Calculated properties

Task: estimate the rMS-RPBEl result for TaMoCr2C2 (space group Pm).
Answer: density of states N(E) averaged over approximately EF ± 0.2 eV 0.749 states/eV per atom